First-principles data

At the r²SCAN level, H_i near the a-La<sub>2</sub>O<sub>3</sub>/a-SiO<sub>2</sub> interface (z = 1.6 Å into a-La<sub>2</sub>O<sub>3</sub> (z = 0 at interface 2), bonding neighbors: q = +1, 1 La + 1 O, and q = -1, 4 La) (remark: one site in one model; a metastable level in HSE06; includes a wider rearrangement of the stack; the H stays a proton, with its electrons on the stack's own atoms; not converged with the cell's size; its depth differs with its charge; the same calculation in HSE06 missed its lab check) shows a 0/-1 trap level above the valence band edge of amorphous La<sub>2</sub>O<sub>3</sub> of 1.15 eV.